Calculated properties

Crystal; Symmetry; Case; Theory; Remark; Result
C₂H₅* dissociation to CH₃* + CH₂* on CoSi₂(111)-Si; -; -; harmonic transition-state theory on rev-vdW-DF2; this method missed its lab check on barriers; "log10 of the forward rate coefficient in s⁻¹ at 200 °C -5.2; log10 of the forward rate coefficient in s⁻¹ at 300 °C -2.1; log10 of the forward rate coefficient in s⁻¹ at 400 °C 0.1; common logarithm of the rate constant of the back reaction in s⁻¹ per site, at 300 °C and unit coverages -1.0"
gamma-CuTi-type ZrAg; -; structure optimized with r2SCAN; LAK + Boltzmann transport with a constant mean free path; the same calculation in r2SCAN missed its lab check; "apparent carrier density 1/(e·abs(⟨RH⟩)) at 295 K 6.19 ×10²² cm⁻³; Hall mobility per nm of mean free path at 295 K 0.741 cm²/(V s)"
RhAl; Pm3̄m; F at a vacancy trap on the Rh sublattice, Rh vacancy creation plus F insertion beside 2 Al, chemical potentials set by F₂ gas and pure rhodium; r2SCAN; not checked against measurements; "dissolution energy neglecting zero-point vibrations 0.07 eV; zero-point-corrected energy of solution ΔE_sol 0.08 eV"
added Cu atom in a-La₂Si₂O₇; -; q = -1, ensemble mean over amorphous models, lowest-energy site in each; r2SCAN; a learned potential made the glass; "Bader charge on the Cu atom -0.14 e; total magnetisation 0 Bohr magnetons"
wurtzite GaN containing 16.7 at.% boron relative to total cations; -; cell and ions relaxed to zero stress, one Ga₄₀B₈N₄₈ SQS cell, single ferroelectric domain; r2SCAN+rVV10; not checked against measurements; "elastic stiffness coefficient c11 (Voigt notation) 406 GPa; elastic stiffness coefficient c12 (Voigt notation) 144 GPa; elastic stiffness coefficient c13 (Voigt notation) 102 GPa; elastic stiffness coefficient c33 (Voigt notation) 396 GPa; elastic stiffness coefficient c44 (Voigt notation) 109 GPa"
Co at the coincidence interface of Ir(111) with Ti-terminated TiN(111); -; one solute atom per 1.02 nm², matched at 16:13 surface cells, rotated by 13.9°, TiN strained by 0.8% and 0.8%; RPBE; "not checked against measurements; an idealized interface, with no sites tried inside the TiN"; impurity segregation energy from substitutional solution in bulk iridium, energetically most favourable site (negative if bound) -0.13 eV
glassy Si₄O₅N₂; -; one Cl2 molecule, in the ring of 8 Si, 4 N and 4 O forming one cell's limiting constriction, whose centre lies 1.91 Å from the nearest atom of the undistorted network, shortest contact 2.50 Å for Cl···O; r2SCAN+rVV10; "a learned potential made the glass; for the intact gas, which may also react with the glass"; "diffusion jump length λ 5.3 Å; largest net atomic displacement in the glass network on barrier crossing 0.7 Å; diffusion barrier of that individual hop from its less stable site, with coarser settings 1.96 eV; ETS − E(deeper site) for that single hop at coarser settings 3.99 eV"
wurtzite AlN with Sc on 41.7% of the cation sites, with the dopants filling adjacent basal planes in turn; -; stress-free, Al28Sc20N48 cell, uniform polarization reversal through the layered hexagonal structure; LDA; not checked against measurements; "activation barrier for ferroelectric switching 30.2 meV per formula unit; relative energy of the reversed state (initial state = 0, dopants not redistributed) -7.2 meV per formula unit"
amorphous gallium-zinc oxide (2:1 Ga:Zn); -; "Ga atom (bonded to 4 O and 1 H; to 5 O without the defect; 1.87 Å from the defect) at an O vacancy holding one H (charge +1; as H on metal; the missing O was bonded to 3 Ga; nearest metals Ga at 1.8 Å, Ga at 2.0 Å, Ga at 2.3 Å, Ga at 3.3 Å and Zn at 3.4 Å)"; r2SCAN; "such values missed their lab check; a learned potential made the glass"; "NQCC C_Q for Ga-71 23.1 MHz; EFG asymmetry parameter η 0.62"
the gas-phase dissociative electron attachment e⁻ + GeMe3(Me-amd) → GeMe3 + Me-amd⁻; -; Me-amd: N,N'-dimethylacetamidinato; B2GP-PLYP-D3(BJ)//ωB97X-D3(BJ); not checked against measurements; minimum energy thermochemically required for the reaction at 0 K 1.77 eV
aqueous [Fe(C2H6O7P2)(H2O)4]; -; "octahedral, quintet, ligand bound by 2 phosphoryl O, protonated at alcohol O and phosphoryl O ×2; ligand, in any protonation state: 1-hydroxyethane-1,1-diphosphonate"; ωB97M-V/SMD//B3LYP-D4 with no outer waters; -; "lowest Wiberg bond order from Fe to the ligand's phosphoryl O 0.16; highest Wiberg bond order from Fe to the ligand's phosphoryl O 0.22; lowest Fe–H2O bond order (Wiberg) 0.14; Fe–H₂O Wiberg bond order (highest value) 0.16"
isolated slab with 6 metal-atom layers built from bulk ferroelectric Pca21 ZrO₂ in the (001) orientation; -; polar axis c, positive face has 1 O swapped out for N and negative face gains an equal number of H⁺ per 27 Å² cell; r2SCAN on r2SCAN+rVV10 geometries; "not checked against measurements; rough, as the bare film leaves this phase"; surface charge-pair formation energy E_f with respect to the clean film (per pair, NH₃ in, H₂O out, favorable if negative) 2.420 eV
CF4 adsorbed on Si(100)-(2×1), with one NH2 and one H on each dimer, and every NH2 on the same side of the row; -; coverage 0.85 per nm², intact; ωB97M-V//r2SCAN+rVV10; not checked against measurements; adsorbate binding energy Eb (more negative = stronger binding) -0.17 eV
gas-phase dissociative electron attachment e⁻ + Si(CH2SiMe3)(OMe)3 → Si(OMe)3⁻ + CH2SiMe3; -; -; r2SCAN-D4//ωB97X-D3(BJ); not checked against measurements; minimum energy thermochemically required for the reaction at 0 K 2.64 eV
dissociative ionization of gaseous OsO₂F₂ into OsO₂F + F⁺ + 2 e⁻ by electron impact; -; -; PBE0-D3(BJ)//ωB97X-D3(BJ); not checked against measurements; minimum energy thermochemically required for the reaction at 0 K 20.78 eV
a-InGaZnO₄ at a low density of 4.75 g/cm³; -; "11 O atoms (those within 4 Å of the defect) at an O vacancy (charge +2; the missing O was bonded to 1 In and 3 Zn; nearest metals In at 2.0 Å, Zn at 2.0 Å, Zn at 2.3 Å, Zn at 3.1 Å and Zn at 3.2 Å)"; r2SCAN; "not checked against measurements; a learned potential made the glass; without the cell's charged background, about 0.2 eV higher per unit of positive charge"; average initial-state O 1s core-level binding energy shift relative to the same atoms in the defect-free structure 0.11 eV
β-Si₃N₄(0001) surface with 6.0 NH₂ and 6.0 NH groups per nm²; -; "Hf atom (in AlCl2H5HfN3; bonded to 3 N, and to 4 N of the surface) of the adsorbed product of the step Hf-N-H* + AlCl3 → Hf-N-AlCl2* + HCl (earlier: HfCl4 binds at N-H and loses Cl as HCl, then NH3 replaces the grafted group's Cl with NH2, releasing HCl (three times)), at a coverage of 0.67/nm²"; HSE06 ΔSCF on r2SCAN+rVV10 geometries; "its lab check passed, but had no case like this; its calibration, in a metal, may not carry over; the product may have lower forms; less sure for a transition metal in a compound"; Hf 4f7/2 core-electron binding energy (CEBE) from the adsorbate-free substrate's vacuum level on a scale anchored to one measured line 19.29 eV
perovskite SrTiO3 with 1 Hf for Ti in 8 formula units; -; stress-free, space group R3, pseudocubic axes a ≤ b ≤ c; PBEsol; the same calculation in PBEsol on the r2SCAN+rVV10 structure missed its lab check; "optical dielectric constant along the a axis 5.76; high-frequency dielectric constant along b 5.76; ε^∞_cc 5.76"
bare WC(0001), ending in W; -; reaction aniline → C6H6N* + H* (by C-H scission), 0.88 nm² surface unit cell; r2SCAN+rVV10; -; "dTS(C–H) of the bond cleaved in the reaction 1.60 Å; lower limit on the imaginary-mode wavenumber at the TS 1200 cm^-1"
GaN; -; Ge-P pair (Ge_Ga–P_N), charge +1, atom: P with 1 Ge at 2.18 Å and 3 Ga at 2.22 to 2.23 Å, part of the defect; HSE06 ΔSCF on r2SCAN geometries; such values missed their lab check, which had only other elements; P 2p core-level binding energy shift relative to substitutional P on the Ga site in charge state +2 -5.37 eV
α-cristobalite SiO₂(101) surface with 4.9 single silanol groups per nm²; -; adsorbed product of the step O-AlMe(OiPr)* + O3 → O-Al(OiPr)(CH2-OOOH)* (earlier: AlMe2(OiPr) monomer binds at O-H and loses Me as CH4), at a coverage of 0.61/nm²; r2SCAN on r2SCAN+rVV10 geometries; the product may have lower forms; change in vacuum level on adsorption (after minus before) -0.24 eV
excess fluorine atom in a-Ti₄₂Si₈N₅₀; -; averaged over cells, 50% occupancy of the most stable site in equilibrium with ideal F₂ gas; r2SCAN; "not checked against measurements; a most stable site has a host atom moved to another place, and a lower one may have been missed; a learned potential made the glass"; "log10 of the gas pressure in bar at 25 °C -152.4; log10 of the gas pressure in bar at 100 °C -120.1; log10 of the gas pressure in bar at 400 °C -63.0"
non-crystalline Ga₂O₃; -; "Ga atom (bonded to 4 O; 3.58 Å from the defect) at an O vacancy holding one H (charge +1; as H on metal; the missing O was bonded to 4 Ga; nearest metals Ga at 1.8 Å, Ga at 2.1 Å, Ga at 2.2 Å, Ga at 2.3 Å and Ga at 3.4 Å)"; HSE06 on r2SCAN geometries; "such values missed their lab check; a learned potential made the glass"; NQCC C_Q for Ga-71 -20.3 MHz
gas-phase reaction Ag(acnac) → Ag + acnac; -; acnac: 4-methylamino-3-penten-2-onato; a collision-limit estimate on PBE0-D3(BJ); not checked against measurements; "log10 of an upper bound on the high-pressure rate constant in s⁻¹ at 200 °C -5.2; log10 of an upper bound on the high-pressure rate constant in s⁻¹ at 300 °C -1.3; log10 of an upper bound on the high-pressure rate constant in s⁻¹ at 400 °C 1.4"